Within r2SCAN, the Ni-doped (11-21)[1-100] symmetric tilt GB in hcp Ru (one segregated atom for every 0.84 nm² of boundary) (remark: only its sign was checked against measurements; the host has moments that may be an artifact) is found to have a ΔW_sep per solute atom (Rice-Wang), solute at the most stable site of either fracture surface, negative for embrittlement of -0.44 eV and a change in the Griffith work of interfacial separation due to the solute (most stable site on either fracture surface) of -0.08 J m-2.
P at the Σ5 (001) twist grain boundary in fcc Cu (one solute atom per 0.64 nm²) was studied in RPBE (remark: only its sign in r2SCAN was checked against measurements), where its ΔW_sep per solute atom (Rice-Wang), solute at the most stable site of either fracture surface, negative for embrittlement equals -0.65 eV.
Within r2SCAN, Mg at the Σ17 (530)[001] symmetric tilt boundary in bcc Mo (one segregated atom for every 0.87 nm² of boundary) (remark: only its sign was checked against measurements) is found to have a ΔW_sep per solute atom (Rice-Wang), solute at the most stable site of either fracture surface, negative for embrittlement of -1.84 eV and a change in the Griffith work of interfacial separation due to the solute (most stable site on either fracture surface) of -0.34 J m-2.
Th segregated at the Σ7 (321)[-111] symmetric tilt grain boundary in fcc Ir (one segregated atom for every 0.83 nm² of boundary) was studied in PBEsol (remark: only its sign in r2SCAN was checked against measurements), where its ΔW_sep per solute atom (Rice-Wang), solute at the most stable site of either fracture surface, negative for embrittlement equals -3.15 eV.
Cl at the Σ11 (113)[1-10] symmetric tilt grain boundary in fcc Rh (one solute atom per 0.84 nm²) was studied in PBEsol (remark: only its sign in r2SCAN was checked against measurements), where its ΔW_sep per solute atom (Rice-Wang), solute at the most stable site of either fracture surface, negative for embrittlement equals -4.38 eV.